First-principles data

zinc-blende SiGe (F-43m), vanadium (V, which isn't a vacancy) on Si's site, an ordered alloy, charge -1, spin 1, about Td symmetry, nucleus: Ge with 3 Si at 2.38 to 2.39 Å and 1 V at 2.47 Å, 2.47 Å from the atom with the most spin, mean of 4 alike / HSE06 (remark: the isotropic part lacks core polarization) / a_iso(⁷³Ge): 24.1 MHz / uniaxial part (A∥ − A_iso)/2 of the Ge-73 hyperfine tensor: 1.30 MHz
hydroxylated monoclinic HfO2(-111) surface with terminal and bridging OH densities of 2.3 and 2.3 nm⁻², respectively, reaction O-AlMeCl* + H2O → O-AlCl(OH)* + CH4 (co-reactant's ligand exchange; following O-H* + AlMe2Cl → O-AlMeCl* + CH4; the grafted Al is bonded to one O and one OH of the surface), surface supercell of 1.31 nm² / r2SCAN+rVV10 / zero-point correction to E_a from the adsorbed state: -0.13 eV / ZPE correction to the transition state energy, referenced to the separated reactants: -0.01 eV / ZPE contribution to the adsorption energy of the precursor state before reaction: 0.12 eV / zero-point energy correction to the reaction energy from the separated reactants to the separated products: 0.04 eV